| Compound | Case | Theory | Remark | Result |
|---|---|---|---|---|
| interstitial Be in a-SiN:H with 20 at.% H | most stable site in each amorphous cell, cell-averaged | r²SCAN | not checked against measurements; the glass is a bond-switching model; the guest binds to a flaw of the glass in some cells | (2+/0) thermodynamic transition level above the valence band edge 1.03 eV |
| 2H-aluminium nitride | silicon–vacancy defect pair (Si$_{\mathrm{Al}}$–V$_{\mathrm{N}}$), charge -1, spin 1/2, about Cs symmetry, nucleus: N with 4 Al at 1.88 to 2.00 Å, 2.0 Å from the atom with the most spin, mean of 2 alike | r2SCAN on HSE06 geometries | - | ¹⁴N NQCC 0.50 MHz; net spin within the atom's Voronoi cell 0.035 electrons |